First-principles data

SeBr3 (Cm, No. 8); rev-vdW-DF2; atomic volume: 30.9 Å3/atom